DFT results

Compound	Symmetry	Method	Result
C6H8Cl4N4Pd	P21/c	r2SCAN+rVV10	convex hull distance ΔE_hull 209 meV per atom; cohesive energy 4.34 eV/atom; ρ_calc 2.35 g/cm^3
Ag2PbBiF8	P-1	r²SCAN	Ag magnetic moment 0.32 μB